am-HfO$_{2}$ with a surface OH concentration of 6.7 per nm², F atom (bonded to Cl, and to Hf of the surface) of intact adsorbed ClF3, coverage 0.84 per nm² / r²SCAN on r²SCAN+rVV10 geometries (remark: one small patch, and a learned potential made the glass; at best metastable, as a reacted form is lower) / Bader charge of F (ground state) -0.53 e
hydroxylated (0001) surface of α-Al$_{2}$O$_{3}$ with a bridging OH density of 15.3 nm⁻², F atom (bonded to 2 Al of the surface) of reacted PF5 (split into F4HOP (with OH from the slab, with no bond to the surface) and F (on Al)), coverage 0.73 per nm² / r²SCAN on r²SCAN+rVV10 geometries (remark: other products may be lower) / Bader charge of F (ground state) -0.89 e / Bader charge of F (with the core hole, counting its charge) -0.07 e / adsorbate's gain of Bader electrons with the core hole (which overstates the charge transfer) 0.15
α-cristobalite SiO2(101) with 4.9 Si-CH3 per nm², F atom (in ClF, which has no bond to the surface; bonded to Cl) of reacted ClF3 (split into ClF (with no bond to the surface), CH3F (with CH3 from the slab, with no bond to the surface) and F (on Si)), coverage 0.61 per nm² / r²SCAN on r²SCAN+rVV10 geometries (remark: other products may be lower; less sure, as electrons probably drifted into a level that the hole pulls down) / Bader charge of F (with the core hole, counting its charge) 0.14 e / adsorbate's gain of Bader electrons with the core hole (which overstates the charge transfer) 0.24